Simulation summary

According to DFT-PBEsol, the R-niobium pentoxide(010) surface (9.6 Å thick film) has an electron affinity of 4.3 eV. Measurements on Nb2O5 (phase not stated) find an electron affinity of 4.25 eV (from conduction band minimum versus vacuum).
At the r²SCAN+D3(BJ) level, the NbZr₃C₂N₂(112̄0) surface (P6̄m2, hexagonal) (6.3 Å thick film) shows a WF of 3.5 eV.
At the DFT-PBEsol level, a film, in (100) orientation, of AgPd₈ (slab thickness ca. 8 Å, Miller indices {110} in the underlying cubic lattice, Au substitution at the outermost Pd positions) shows a WF of 5.2 eV.
At the DFT (r2SCAN) level, ReSi₅N₈ (P1, triclinic) (dopants close together) shows a calculated energy of the lowest unoccupied state relative to the highest occupied state of 0.800 eV.
At the hybrid DFT (HSE06) level, the EuRbS₂(112̄0) surface (R3̄m, rhombohedral) (4.1 Å thick film) shows a valence band maximum below the vacuum level of 5.4 eV.
According to DFT (r2SCAN), Bi₃Pt₄SbAs₄ (R3, rhombohedral) has an electronic DOS in a window of about ±0.4 eV centered on the Fermi energy of 0.190 states/eV per atom and a mixing energy relative to PtSbAs and PtBiAs in the P213 structure of 5.586 meV per atom.
At the DFT (r2SCAN) level, Cu₃Pd₃Cr (P6₃/m, hexagonal) (remark: not the ground state) shows a lowest zone-centre optic mode frequency (negative when imaginary) of 93.25 cm^-1.
At the hybrid DFT (HSE06) level, the Cu₃Ni₂Pt(112̄0) surface (P3m1, trigonal) (7.8 Å thick film) shows a calculated energy band gap of 0.0 eV.